1. Ni4PdAlP [P4/mmm], (101) face, top layer a half-occupied layer of Pd, then Ni: DFT-r2SCAN outer atoms move out from slab middle (Pd) -0.08 Å
2. chalcopyrite InGaP2 [I-42d], (110) face, top layer P, then InGa: DFT-r2SCAN outer atoms move out from slab middle (P) 0.20 Å
3. CaPdSn2 [Cmcm], (010) surface, ending in Ca over 2 Sn: DFT-r2SCAN outer atoms move out from slab middle (Ca) -0.25 Å
4. Ba8PtAu2 [C2/m], (110) surface, ending in Ba over Ba and Au: DFT-r2SCAN outer atoms move out from slab middle (Ba) -0.20 Å
5. Nb5N6 [P63/mcm], (10-10) surface, ending in half a plane of NbN2 over Nb2N2: DFT-r2SCAN outer atoms move out from slab middle (N) -0.07 Å, outer atoms move out from slab middle (Nb) -0.15 Å
6. UCu4Al8 [I4/mmm], (110) face, top layer a half-occupied layer of Cu, then 2 Al: DFT-r2SCAN outer atoms move out from slab middle (Cu) -0.36 Å
7. AgGaSeS [Cc], (010) face, top layer S, then Ga: DFT-r2SCAN outer atoms move out from slab middle (S) 0.30 Å
8. SrHfVO5 [C2/c], (100) surface, ending in O over O and SrHfVO: r²SCAN+U outer atoms move out from slab middle (O) -0.10 Å
9. Ru2HfSi [Fm-3m], (100) face, top layer a half-occupied layer of Ru, then HfSi: DFT-r2SCAN outer atoms move out from slab middle (Ru) -0.26 Å
10. lithium indium double tungstate [C2/c], (130) face, top layer O (out of LiO), then a half-occupied layer of O, a half-occupied layer of In2W2O2, O, a half-occupied layer of O, O, O, Li (out of LiO) and WO: DFT-r2SCAN outer atoms move out from slab middle (O) 0.03 Å
11. metallic rhodium [Fm-3m], (110) face, top layer a half-occupied layer of Rh, then Rh: DFT-r2SCAN outer atoms move out from slab middle (Rh) -0.17 Å
12. La2Fe2Si2C [C2/m], (001) face, top layer La, then Si: DFT-r2SCAN outer atoms move out from slab middle (La) -0.05 Å
13. lanthanum orthoferrite (LaFeO3), (100) face, top layer 2 O, then La: r²SCAN+U outer atoms move out from slab middle (O) -0.28 Å
14. BaCuP2O7 [P-1], (001) surface, ending in BaO over PO2: DFT-r2SCAN outer atoms move out from slab middle (O) 0.12 Å, outer atoms move out from slab middle (Ba) -0.47 Å
15. TiGeTe6 [C2/m], (100) face, top layer 2 Te, then 2 Te and Te: r²SCAN+rVV10 outer atoms move out from slab middle (Te) 0.02 Å
16. Sr3Au4Sn4 [Immm], (010) face, top layer Sr3Au4Sn4, then Sr3Au4Sn4: DFT-r2SCAN outer atoms move out from slab middle (Au) -0.26 Å